Simulation summary

| Formula | Space group | System | Method | Result |
|---|---|---|---|---|
| TiSnSi2O8 | P3 | - | SevenNet-0 (machine-learned potential) | wavenumber of the lowest-lying optical phonon at the Brillouin zone centre (negative if imaginary) -31.33 1/cm |
| rhombohedral antimony | R-3m | +2.4% biaxial strain in the (0001) plane, other dimensions held | PET-OMat-S (machine-learned potential) | wavenumber of the lowest-lying optical phonon at the Brillouin zone centre (negative if imaginary) 116.0 1/cm |
| AgNaNiF4 | I4mm | - | SevenNet-0 (machine-learned potential) | wavenumber of the lowest-lying optical phonon at the Brillouin zone centre (negative if imaginary) -30.72 1/cm |
| double perovskite strontium magnesium tungstate | I4/m | +2% biaxial strain in the (001) plane | PET-OMat-S (machine-learned potential) | wavenumber of the lowest-lying optical phonon at the Brillouin zone centre (negative if imaginary) -63.87 1/cm |
| Pb2SnTiO6 | R3m | - | MACE-MPA-0 (machine-learned potential) | wavenumber of the lowest-lying optical phonon at the Brillouin zone centre (negative if imaginary) -99.09 1/cm |
| Sn3Ge4Si3 | R3m | - | DFT-PBEsol | wavenumber of the lowest-lying optical phonon at the Brillouin zone centre (negative if imaginary) 34.92 1/cm |
| VCo3Si8 | Cmmm | - | GFN1-xTB (tight binding) | wavenumber of the lowest-lying optical phonon at the Brillouin zone centre (negative if imaginary) -68.52 1/cm |
| indium monosulfide | - | 2D sheet | DFT-PBE | wavenumber of the lowest-lying optical phonon at the Brillouin zone centre (negative if imaginary) 43.69 1/cm |
| Ga3AlN4 | P-43m | +0.5% uniaxial strain along [111] | DFT-PBEsol | wavenumber of the lowest-lying optical phonon at the Brillouin zone centre (negative if imaginary) 188.8 1/cm; mean clamped-ion dielectric constant 5.529; polarization-averaged long-wavelength refractive index 2.351; optical anisotropy Δn (ne − no) 0.008 |
| gray As | R-3m | +2.4% uniaxial strain along [1-100] | PBE+D3(BJ) | wavenumber of the lowest-lying optical phonon at the Brillouin zone centre (negative if imaginary) 145.0 1/cm |
| NaCu3OS | R3m | - | DFT-PBE | wavenumber of the lowest-lying optical phonon at the Brillouin zone centre (negative if imaginary) 71.88 1/cm; mean clamped-ion dielectric constant 5.190; polarization-averaged long-wavelength refractive index 2.278 |
| ScZnAlC2 | P-4m2 | at 12 GPa | MACE-MPA-0 (machine-learned potential) | wavenumber of the lowest-lying optical phonon at the Brillouin zone centre (negative if imaginary) 136.4 1/cm |
| wurtzite GaN | P63mc | - | PW91 | wavenumber of the lowest-lying optical phonon at the Brillouin zone centre (negative if imaginary) 132.8 1/cm |
| HfZrTi2O8 | Pmm2 | +2.4% uniaxial strain along [001] | MACE-MPA-0+D3(BJ) (machine-learned potential) | wavenumber of the lowest-lying optical phonon at the Brillouin zone centre (negative if imaginary) -121.1 1/cm |
| wurtzite zinc(II) selenide | - | - | Stillinger-Weber (force field) | wavenumber of the lowest-lying optical phonon at the Brillouin zone centre (negative if imaginary) 77.05 1/cm |
| NiSc | Pm-3m | -1.5% biaxial strain in the (001) plane | DFT-PBEsol | wavenumber of the lowest-lying optical phonon at the Brillouin zone centre (negative if imaginary) 204.6 1/cm |
| hexagonal close-packed cadmium metal | - | +2% biaxial strain in the (0001) plane, other dimensions held | AM05 | wavenumber of the lowest-lying optical phonon at the Brillouin zone centre (negative if imaginary) 45.70 1/cm |
| HfZr3Si8 | Amm2 | - | PET-OMAD-S (machine-learned potential) | wavenumber of the lowest-lying optical phonon at the Brillouin zone centre (negative if imaginary) 136.0 1/cm |
| ScInN2 | P3m1 | +3.6% biaxial strain in the (0001) plane | DFT-PBE | wavenumber of the lowest-lying optical phonon at the Brillouin zone centre (negative if imaginary) 136.8 1/cm |
| YPb3 | Pm-3m | at 10 GPa | DFT-PBEsol | wavenumber of the lowest-lying optical phonon at the Brillouin zone centre (negative if imaginary) 85.72 1/cm |
| niobium phosphide | I4_1md | -0.5% biaxial strain in the (001) plane | MACE-MPA-0 (machine-learned potential) | wavenumber of the lowest-lying optical phonon at the Brillouin zone centre (negative if imaginary) 141.3 1/cm |
| Bi | - | sheet | PET-OMat-S (machine-learned potential) | wavenumber of the lowest-lying optical phonon at the Brillouin zone centre (negative if imaginary) 113.5 1/cm |
| zirconium germanate | P4/mmm | - | SevenNet-l3i5 (machine-learned potential) | wavenumber of the lowest-lying optical phonon at the Brillouin zone centre (negative if imaginary) -325.6 1/cm |
| 2H-WSSe | P63mc | +1.5% shear strain between [1-100] and [11-20] | PET-MAD-S 1.6+D3(BJ) (machine-learned potential) | wavenumber of the lowest-lying optical phonon at the Brillouin zone centre (negative if imaginary) 22.91 1/cm |
| trigonal selenium | P3_221 | +2% biaxial strain in the (0001) plane, other dimensions held | PBE+D3(BJ) | wavenumber of the lowest-lying optical phonon at the Brillouin zone centre (negative if imaginary) 117.5 1/cm |
| TiSnO4 | I-4m2 | - | DFT-PBE | wavenumber of the lowest-lying optical phonon at the Brillouin zone centre (negative if imaginary) 72.66 1/cm; mean clamped-ion dielectric constant 5.380; polarization-averaged long-wavelength refractive index 2.320; optical anisotropy Δn (ne − no) -0.074 |
| AuMnC2O6 | R-3 | - | PET-OMat-S (machine-learned potential) | wavenumber of the lowest-lying optical phonon at the Brillouin zone centre (negative if imaginary) -108.5 1/cm |
| LaNaO2 | R-3m | - | DFT-PBE | wavenumber of the lowest-lying optical phonon at the Brillouin zone centre (negative if imaginary) -52.89 1/cm; mean clamped-ion dielectric constant 3.651; polarization-averaged long-wavelength refractive index 1.911; optical anisotropy Δn (ne − no) -0.213 |
| TiW | Cmmm | +2.4% uniaxial strain along [001] | EAM (force field) | wavenumber of the lowest-lying optical phonon at the Brillouin zone centre (negative if imaginary) 86.00 1/cm |
| scheelite calcium tungsten oxide | - | - | PET-OMAD-S+D3(BJ) (machine-learned potential) | wavenumber of the lowest-lying optical phonon at the Brillouin zone centre (negative if imaginary) 70.27 1/cm |
| BaCaSn2O6 | Fm-3m | - | SevenNet-0 (machine-learned potential) | wavenumber of the lowest-lying optical phonon at the Brillouin zone centre (negative if imaginary) -185.0 1/cm |
| TaSi5Ge6 | P-4m2 | - | PET-OMAD-S (machine-learned potential) | wavenumber of the lowest-lying optical phonon at the Brillouin zone centre (negative if imaginary) 16.46 1/cm |